DFT results

OH-terminated disordered RuO2 layer on Ru(0001) at 3.8 OH/nm², modelling native ruthenium oxide, reaction Ru(tmm)(CO)3 → Ru(tmm)(CO)2* + CO (Ru(tmm)(CO)3 = tricarbonyl(trimethylenemethane)ruthenium) at a full inhibitor layer of butanethiol (bound by BuSH + OH* → C4H9S* + H2O; 3.8 per nm²), 1.57 nm² cell, gas at 10 Pa | transition-state theory on optB88-vdW//r2SCAN+rVV10 (remark: not checked against measurements; a higher saddle may lie on the way; from a constrained structure, not a true saddle; its electronic state is in doubt; one patch of a glass that a learned potential made; other bonds change too; the true top may be higher; with estimated vibrations) | log10 of the rate constant from the adsorbed state in s⁻¹ at 250 °C -17.5
a-HfO2 (6.7 OH/nm²), reaction O-H* + HfCp2Me2 → O-Hf(C5H5)Me2* + CpH (HfCp2Me2 = bis(cyclopentadienyl)dimethylhafnium) at a full inhibitor layer of trimethoxy(propyl)silane (bound by Si(nPr)(OMe)3 + H* → SiC5H13O2* + CH4O; 2.5 per nm²), 1.19 nm² cell, gas at 10 Pa | transition-state theory on optB88-vdW//r2SCAN+rVV10 (remark: not checked against measurements; from a constrained structure, not a true saddle; one patch of a glass that a learned potential made; other bonds change too; with estimated vibrations) | log10 of the rate constant from the adsorbed state in s⁻¹ at 250 °C -26.7
pristine Ru(0001), reaction Hf(NEtMe)4 → C12H31HfN4* + H* (by C-H scission; Hf(NEtMe)4 = tetrakis(ethylmethylamido)hafnium) at a full inhibitor layer of butylphosphonic acid (bound by BuPO3H2 → PC4H10O3* + ½ H2; 5.7 per nm²), less one molecule per cell,, 1.57 nm² cell, gas at 10 Pa | transition-state theory on optB88-vdW//r2SCAN+rVV10 (remark: not checked against measurements; from a constrained structure, not a true saddle; the reference layer relaxed to a lower form; with estimated vibrations) | log10 of the rate constant from the adsorbed state in s⁻¹ at 250 °C -24.5
amorphous SiO2 with 4.1 OH per nm², reaction [C2H3O2]* + CoCp2 → C5H5* + [C2H3O2]Co(C5H5) (CoCp2 = bis(cyclopentadienyl)cobalt) at a full inhibitor layer of acetic acid (bound by AcOH + OH* → C2H3O2* + H2O; 3.4 per nm²), less one molecule per cell,, 1.45 nm² cell, gas at 10 Pa | transition-state theory on rev-vdW-DF2//r2SCAN+rVV10 (remark: not checked against measurements; a higher saddle may lie on the way; from a constrained structure, not a true saddle; one patch of a glass that a learned potential made; the slab has a lower form; with estimated vibrations) | log10 of the rate constant from the adsorbed state in s⁻¹ at 250 °C -8.6
a-Al2O3 (7.2 OH/nm²), reaction O-[C2H5]* + MoO2Cl2 → O-MoO2Cl* + [C2H5]Cl at a full inhibitor layer of iodoethane (bound by EtI + H* → C2H5* + HI; 4.5 per nm²), 1.11 nm² cell, gas at 10 Pa | transition-state theory on rev-vdW-DF2//r2SCAN+rVV10 (remark: not checked against measurements; from a constrained structure, not a true saddle; one patch of a glass that a learned potential made; the slab has a lower form; with estimated vibrations) | log10 of the rate constant from the adsorbed state in s⁻¹ at 400 °C 2.0
bare W(110), reaction Hf(OtBu)4 → C16H35HfO4* + H* (by C-H scission; Hf(OtBu)4 = tetrakis(tert-butoxo)hafnium) at a full inhibitor layer of butylphosphonic acid (bound by BuPO3H2 → PC4H10O3* + ½ H2; 5.4 per nm²), less one molecule per cell,, 1.48 nm² cell, gas at 10 Pa | transition-state theory on optB88-vdW//r2SCAN+rVV10 (remark: not checked against measurements; from a constrained structure, not a true saddle; the reference layer relaxed to a lower form; with estimated vibrations) | log10 of the rate constant from the adsorbed state in s⁻¹ at 250 °C -35.0
bare Mo(110), reaction [C4H10N]* + MoO2Cl2 → Cl* + [C4H10N]MoO2Cl* at a full inhibitor layer of butylamine (bound by BuNH2 → C4H10N* + ½ H2; 5.9 per nm²), less one molecule per cell,, 1.54 nm² cell, gas at 10 Pa | transition-state theory on optB88-vdW//r2SCAN+rVV10 (remark: not checked against measurements; from a constrained structure, not a true saddle; the adsorbed precursor is ionized, so this holds only at about one per cell; the top may be a constrained point on the way into the layer; with estimated vibrations) | log10 of the rate constant from the adsorbed state in s⁻¹ at 400 °C 4.1
pristine Pt(111), reaction HfCp2Cl2 → Hf(C5H5)2Cl* + Cl* (HfCp2Cl2 = dichlorobis(cyclopentadienyl)hafnium), 1.07 nm² cell, gas at 10 Pa | transition-state theory on optB88-vdW//r2SCAN+rVV10 (remark: r2SCAN+rVV10 missed its lab check on sticking probabilities; a lower, reacted state exists; its electronic state is in doubt; the saddle covers only part of the step; the saddle may be that of another motion) | log10 of the rate constant from the adsorbed state in s⁻¹ at 250 °C 10.2
amorphous Si3N4 with 4.3 NH2 and 4.3 NH per nm², reaction [C2H3O2]* + HfI4 → I* + [C2H3O2]HfI3 at a full inhibitor layer of acetic acid (bound by AcOH + NH2* → C2H3O2* + NH3; 4.3 per nm²), less one molecule per cell,, 1.16 nm² cell, gas at 10 Pa | transition-state theory on rev-vdW-DF2//r2SCAN+rVV10 (remark: not checked against measurements; its edge-sharing tetrahedra may be unusually reactive; one patch of a glass that a learned potential made; the slab has a lower form; with estimated vibrations) | log10 of the rate constant from the adsorbed state in s⁻¹ at 250 °C -9.5
pristine Cu(111), reaction AlMe2(OiPr) → C5H12AlO* + H* (by C-H scission; AlMe2(OiPr) = isopropoxodimethylaluminium) at a full inhibitor layer of acetylacetone (enol) (bound by Hacac → C5H7O2* + ½ H2; 2.7 per nm²), 1.48 nm² cell, gas at 10 Pa | transition-state theory on optB88-vdW//r2SCAN+rVV10 (remark: not checked against measurements; the inhibitors move aside, over an unknown barrier; with estimated vibrations) | log10 of the rate constant from the adsorbed state in s⁻¹ at 250 °C -8.3
Cu2O(100) with 5.6×10¹⁴ cm⁻² bridging OH (copper native oxide model), reaction O-H* + RuCp2 → O-Ru(C5H5)* + CpH (RuCp2 = bis(cyclopentadienyl)ruthenium), 1.43 nm² cell, gas at 10 Pa | transition-state theory on rev-vdW-DF2//r2SCAN+rVV10 (remark: this method missed its lab check on sticking probabilities; with estimated vibrations) | log10 of the rate constant from the adsorbed state in s⁻¹ at 250 °C -5.5
monoclinic ZrO2(-111), hydroxylated (4.5 bridging OH per nm²), reaction SiMe2(NMe2)2 → SiMe2(NMe2)* + NMe2* (SiMe2(NMe2)2 = bis(dimethylamino)dimethylsilane), 1.33 nm² cell, gas at 10 Pa | transition-state theory on HSE06-D3(BJ)//r2SCAN+rVV10 (remark: r2SCAN+rVV10 missed its lab check on sticking probabilities; a lower path may exist; includes a rearrangement of the surface; with estimated vibrations) | log10 of the rate constant from the adsorbed state in s⁻¹ at 250 °C -3.2
clean TiN (100) facet, reaction [Cl]* + Ru(EtCp)2 → EtCp* + [Cl]Ru(EtCp) (Ru(EtCp)2 = bis(ethylcyclopentadienyl)ruthenium) at a full inhibitor layer of dichlorodimethylsilane (bound by SiMe2Cl2 → SiC2H6Cl* + Cl*; 1.7 per nm²), less one molecule per cell,, 1.78 nm² cell, gas at 10 Pa | transition-state theory on rev-vdW-DF2//r2SCAN+rVV10 (remark: not checked against measurements; with estimated vibrations) | log10 of the rate constant from the adsorbed state in s⁻¹ at 250 °C -7.3
(3 NH2 + 1 NH3) per 4 top Al atoms on AlN(0001), reaction N-H* + MoOF4 → N-MoF4(OH)*, 1.00 nm² cell, gas at 10 Pa | transition-state theory on HSE06-D3(BJ)//r2SCAN+rVV10 (remark: r2SCAN+rVV10 missed its lab check on sticking probabilities; a lower path may exist; includes a surface proton's move; other bonds change too; the polar slab has an unscreened field; with estimated vibrations) | log10 of the rate constant from the adsorbed state in s⁻¹ at 250 °C 7.1
SiC (4H polytype, (0001) surface, one H bound to each top Si), reaction Si-H* + MoOCl4 → Si-MoOCl3* + HCl, 0.98 nm² cell, gas at 10 Pa | transition-state theory on rev-vdW-DF2//r2SCAN+rVV10 (remark: this method missed its lab check on sticking probabilities; a lower path may exist; a spin crossing wasn't calculated; an electron probably moves on adsorption; on the hexagonally stacked one of this polytype's two terraces; with estimated vibrations) | log10 of the rate constant from the adsorbed state in s⁻¹ at 250 °C -12.0
a-WO3 with 4.1 OH/nm² (W native oxide model), reaction O-H* + MoCp2H2 → O-MoH(C5H5)2* + H2 (MoCp2H2 = bis(cyclopentadienyl)dihydridomolybdenum), 1.46 nm² cell, gas at 10 Pa | transition-state theory on HSE06-D3(BJ)//r2SCAN+rVV10 (remark: r2SCAN+rVV10 missed its lab check on sticking probabilities; an upper limit; from a constrained structure, not a true saddle; its electronic state is in doubt; one patch of a glass that a learned potential made; with estimated vibrations) | log10 of the rate constant from the adsorbed state in s⁻¹ at 250 °C -13.2
clean TiSi2(001) with the C54 structure, reaction MoCp2H2 → MoH2(C5H5)* + C5H5* (MoCp2H2 = bis(cyclopentadienyl)dihydridomolybdenum), 1.57 nm² cell, gas at 10 Pa | transition-state theory on rev-vdW-DF2//r2SCAN+rVV10 (remark: this method missed its lab check on sticking probabilities; a higher saddle may lie on the way; other bonds change too; the adsorbed molecule has a nearly broken bond; the slab has a lower form; with estimated vibrations) | log10 of the rate constant from the adsorbed state in s⁻¹ at 250 °C 3.7